Simulation summary

Within transition-state theory on r2SCAN+rVV10 (no better than guessing on published processes), the initial uptake of MoCl5 with no inhibitor on bare NiAl(110) versus amorphous SiO2 with 4.1 OH per nm² (precursor at 10 Pa) (remark: this method missed its lab check on sticking probabilities; first steps on ideal surfaces, not a film's selectivity; one patch of a glass that a learned potential made; the slab has a lower form; this approach missed its lab check on selectivity; uptake on NiAl(110) may be too high; uptake on SiO2 may be too low) is found to have a decades of uptake selectivity, NiAl(110) over SiO$_{2}$, at 250 °C of 1.0, a decades of uptake selectivity, NiAl(110) over SiO$_{2}$, at 400 °C of 1.8 and a decades of uptake selectivity, NiAl(110) over SiO$_{2}$, at 550 °C of 2.2.